DFT results

At the r2SCAN+U level, Sr₂TiVO₆ (strontium titanium vanadium oxide) [P4/mmm] shows a formation energy from the elements of -3.19 eV per atom.

According to vdW-DF3-opt2, FeOCl-type ZrNI has a calculated bandgap of 1.22 eV.

At the r2SCAN+D4 level, (POCl3)(P4O9) [Cm] shows a net spin moment of 0.00 Bohr magnetons per atom.

At the DFT-r2SCAN level, NaLuO₂ (sodium lutetium oxide) [R-3m] shows a ρ of 7.28 g cm⁻³ and an energy above the lowest-energy combination of other phases of -141 meV/atom.

According to DFT-HSE06, Cs₂CdICl₃ [P2₁/m] has a calculated bandgap of 4.72 eV.

According to DFT-r2SCAN, Li₂ZnB₂ (lithium zinc boride) [R-3m] has a formation energy from the elements of -0.12 eV per atom.

At the HSE06+D3 level, LuOBr [P4/nmm] shows a net spin moment of 0.00 Bohr magnetons per atom.

At the r2SCAN+rVV10 level, Cs₄CrAgAs₃ (cesium chromium silver arsenide) [Pm] shows a formation energy from the elements of -0.50 eV per atom.

According to DFT-PBE, Ge(TeO₃)₂ [P2₁/c] has a ρ of 4.91 g cm⁻³, an energy above the lowest-energy combination of other phases of -11 meV/atom and a cohesive energy of 4.23 eV per atom.

In experiments on LiAlO2 (R-3m), the density is 3.401 g/cm³ (α). According to PBE0, alpha-LiAlO₂ [R-3m] has a calculated direct band gap of 9.33 eV, a ρ of 3.43 g cm⁻³ and an energy above the lowest-energy combination of other phases of -82 meV/atom.

According to DFT-r2SCAN, ThUC₄ (thorium uranium carbide) [P4/mmm] has a largest local moment of 1.74 Bohr magnetons, a μ_0M_s of 0.00 T, an absolute spin polarisation at the Fermi level of 0.0 % and an energy change from FM to the most stable non-FM ordering of -41 meV per magnetic atom.

According to DFT-PBE, Al(OH)F₂ [I4₁/amd] has a net spin moment of 0.00 Bohr magnetons per atom.

According to r2SCAN+U, K₂Fe₂O(AsO₄)₂ [P-1] has a largest local moment of 3.78 Bohr magnetons, a μ_0M_s of 0.00 T and an energy change from FM to the most stable non-FM ordering of -130 meV per magnetic atom.

According to DFT-HSE06, Ni2In-type SrF₂ [P6₃/mmc] has a net spin moment of 0.00 Bohr magnetons per atom.

At the DFT-r2SCAN level, Na₁₃Ca₂U₂P₃ (sodium calcium uranium phosphide) [R-3m] shows a largest local moment of 2.16 Bohr magnetons, a μ_0M_s of 0.00 T, an absolute spin polarisation at the Fermi level of 0.0 % and an energy change from FM to the most stable non-FM ordering of -24 meV per magnetic atom.

According to DFT-r2SCAN, RbAg₂NbSe₄ (rubidium silver niobium selenide) [C2/m] has a net spin moment of 0.00 Bohr magnetons per atom.